Computed values

HfNiPd₂ in #123 by DFT-r2SCAN → G-modulus 91.0 GPa, tensile modulus 236 GPa, Poisson's ratio ν 0.30, density ρ 12.6 g/cm^3, K 196 GPa, AU 0.22